Simulation summary

In4GaAs3Bi2 (space group Imm2), on the lattice of In4GaAs3Sb2 by r²SCAN => density of states within about 0.2 eV of the Fermi level 0.469 states/eV per atom
AsPZn (space group C2, No. 5), keeping the HgAsP lattice by HSE (remark: doubtful) => density of states within about 0.2 eV of the Fermi level 0.248 states/eV per atom
NaIn2Br3 (space group Immm), Immm order by GGA-PBEsol (remark: doubtful: it relaxed to a cell whose proportions differ from the given one's by over 8%) => volume 32 Å³ per atom
As$_{3}$SbTe$_{6}$ (space group P2$_{1}$/m, No. 11) by GGA-PBEsol (remark: doubtful: it relaxed to a cell whose proportions differ from the given one's by over 8%) => electron effective mass 0.18 electron masses